Calculated properties

| compound | system | theory | remark | result |
|---|---|---|---|---|
| amorphous InGaZnO4 | O atom (of those within 4 Å) whose 1s level changes most at an O vacancy (charge 0) | r2SCAN ΔSCF | not checked against measurements; a learned potential made the glass; some sites may ionize in a larger cell; some sites include a lasting rearrangement of the glass | mean O 1s core-level binding-energy shift over the 5 sites bonded to 1 In, 1 Ga and 2 Zn (relative to the O mean in the defect-free film) 0.23 eV; relative O 1s binding energy (O mean in the defect-free film set to zero), mean across the 4 sites with 1 In + 3 Zn coordination -0.28 eV |
| (101) surface of α-cristobalite SiO₂ with a single-silanol density of 4.9 nm⁻² | C atom (in C12H31MoN4; bonded to 3 H and N; one of 4 alike) of the adsorbed product of the step O-H* + Mo(NtBu)2(NMe2)2 → O-Mo(NtBu)(NHtBu)(NMe2)2*, areal coverage of 0.61 per square nanometer | r2SCAN ΔSCF on r2SCAN+rVV10 geometries | its lab check passed, but had no case like this; the product may have lower forms | binding energy Eb of the carbon 1s level with respect to the vacuum level of the surface without adsorbates (calibrated to one measured line) 290.64 eV |